DFT results

We ran r²SCAN+rVV10 on a surface Ru atom (bonded to 9 Ru, and to F of the adsorbate; level with the adsorbate-free surface's top heavy atom; one of 8 alike) beside reacted NF3 (split into N (on Ru) and 3 × F (on Ru)) on bare Ru(0001) (coverage 0.99 per nm²) (remark: other products may be lower) and found that its smallest bond length d(Ru–Ru) is 2.56 angstrom, its d_max(Ru–Ru) is 2.77 angstrom and its ruthenium–fluorine bond distance to the adsorbate is 2.25 angstrom.